crystal, case, method, remark, result
amorphous InGaZnO₄, "Ga atom (bonded to 4 O; 3.90 Å from the defect) at interstitial H (charge -1; as H on metal; nearest metals In at 1.9 Å, In at 2.0 Å, Zn at 3.3 Å, Zn at 3.3 Å and Ga at 3.3 Å)", HSE06 on r²SCAN geometries, such values missed their lab check; a learned potential made the glass; usually not the lowest form at this charge, quadrupole coupling C_Q of ⁷¹Ga 27.8 MHz
amorphous Ga2O3, "Ga atom (bonded to 4 O at 1.82 to 1.88 Å) (the highest in coupling of 3 such), defect-free, quenched sample 4", LAK on r²SCAN geometries, such values missed their lab check; a learned potential made the glass, quadrupole coupling C_Q of ⁷¹Ga 14.2 MHz
amorphous In-Ga-Zn oxide (In:Ga:Zn = 3:1:2), "Ga atom (bonded to 4 O at 1.84 to 1.88 Å) (the higher in coupling of 2 such), defect-free, quenched sample 4", HSE06 on r²SCAN geometries, such values missed their lab check; a learned potential made the glass, quadrupole coupling C_Q of ⁷¹Ga 10.3 MHz
amorphous In-Ga-Zn oxide (In:Ga:Zn = 1:3:2), "Ga atom (bonded to 4 O; 3.49 Å from the defect) at interstitial H (charge -1; as a hydroxyl; nearest metals Zn at 2.3 Å, Ga at 2.4 Å, Ga at 2.4 Å, In at 2.8 Å and In at 3.2 Å)", HSE06 on r²SCAN geometries, "such values missed their lab check; a learned potential made the glass; metals trap two of the electrons, and in HSE06 such forms are almost never as stable as charge +1; includes a lasting rearrangement of the glass", quadrupole coupling C_Q of ⁷¹Ga -16.8 MHz
amorphous Ga-Zn oxide (Ga:Zn = 2:1), "Ga atom (bonded to 4 O; to 5 O without the defect; 2.21 Å from the defect) at an O vacancy holding two H (charge 0; as two H on metals; the missing O was bonded to 3 Ga; nearest metals Ga at 1.6 Å, Ga at 2.2 Å, Ga at 3.1 Å, Zn at 3.2 Å and Ga at 3.3 Å)", r2SCAN, "such values missed their lab check; a learned potential made the glass; the sign means little, as η is near 1", quadrupole coupling C_Q of ⁷¹Ga 13.7 MHz; field-gradient asymmetry η 0.95
amorphous In-Ga-Zn-O (In:Ga:Zn = 1:2:1), "Ga atom (bonded to 5 O at 1.85 to 2.09 Å) (the lower in coupling of 2 such), sample 2, generated by quenching, no defect introduced", r²SCAN with semicore states, such values missed their lab check; a learned potential made the glass, quadrupole coupling C_Q of ⁷¹Ga -16.5 MHz
a-Ga-Zn-O (cation ratio Ga:Zn = 5:1), "Ga atom (with a share of the trapped electrons; neighbours O at 1.90, 1.95 and 2.02 Å; nearest metal Ga at 2.48 Å; 2.84 Å from the defect) at interstitial H (charge -1; as a hydroxyl; nearest metals Ga at 2.5 Å, Ga at 2.6 Å, Ga at 2.6 Å, Ga at 2.7 Å and Ga at 2.8 Å)", HSE06 on r²SCAN geometries, "such values missed their lab check; a learned potential made the glass; metals trap two of the electrons, and in HSE06 such forms are almost never as stable as charge +1", quadrupole coupling C_Q of ⁷¹Ga -37.1 MHz; field-gradient asymmetry η 0.54
a-In-Ga-O (cation ratio In:Ga = 1:5), "Ga atom (bonded to 4 O; 3.75 Å from the defect) at an O vacancy holding one H (charge -1; as H on metal; the missing O was bonded to 3 Ga; nearest metals Ga at 1.6 Å, In at 1.8 Å, Ga at 2.1 Å, Ga at 3.1 Å and Ga at 3.4 Å)", r2SCAN, "such values missed their lab check; a learned potential made the glass; metals trap two of the electrons, and in HSE06 such forms are almost never as stable as charge +1; the sign means little, as η is near 1", quadrupole coupling C_Q of ⁷¹Ga 17.6 MHz; field-gradient asymmetry η 0.99